r2SCAN+rVV10 predicts that Hf5Fe4Pd (P4/mmm) has a calculated Eg of 0.0 eV.